First-principles data

Ni₃Pt₇ (space group R-3m, no. 166) by r²SCAN => density 18.05 g/cm³, energy above competing phases 46 meV/atom, cohesive energy 5.44 eV/atom, states at Fermi level 0.89 per eV per atom